DFT results

Calculations on a (1 1 0) slab of OsRhAl<sub>2</sub> (Fm-3m) (d<sub>slab</sub> = 4.2 Å) with GGA-PBEsol yield a surface energy σ of 2.68 J m⁻². Calculations on N substituting for O in MnO (R-3m) ((0001)-oriented, in-plane biaxial strain of +4.5%, 1 of 16 sites doped) with GGA-PBE (remark: doubtful) yield a net magnetic moment of the simulation cell (spin only) of 0.014 μB and a largest local magnetic moment (spin contribution) of 4.052 μB. With HSE06@PBE, we obtain for a (1 1 0) slab of 3C-SiC (H-passivated thin film, t = 10.8 Å) an electron affinity (EA) of 2.91 eV. Calculations on a (110) slab of Mg<sub>2</sub>Pb (about 10 Å thick, with silicon in place of the outermost lead) with HSE03 (remark: doubtful: the step to a band edge, which was taken from another method's bands, may not hold here) yield an electron work function of 3.48 eV.